DFT results

| Compound | Symmetry | Functional | Result |
|---|---|---|---|
| BaPbHf$_2$O$_6$ | Pmm2, no. 25 | MACE-MPA-0 (machine-learned potential) | lowest optical phonon at the zone centre (negative if imaginary) 28.76 cm⁻¹ |
| Mg$_3$CdHg$_2$Te$_6$ | Pm, no. 6 | DFT-PBE | hole mass (harmonic mean over directions) 0.129 m_e |